DFT results

Q: What does r2SCAN give for ordered Ta$_{0.5}$Nb$_{1.5}$GaC (space group P3m1)?
A: The width of the photon-energy interval showing hyperbolic behaviour is 0.00 eV, the chroma C* is 1, the CIELAB L* is 74, the a* is 0.00, the CIE 1976 colour parameter b* is -1 and the minimum plasma frequency over polarization directions is 2.84 eV.

Task: estimate the r2SCAN, from the Fermi surface result for Hf$_{4}$ZrN$_{4}$ (space group I4/m).
Answer: mean plasma frequency 4.47 eV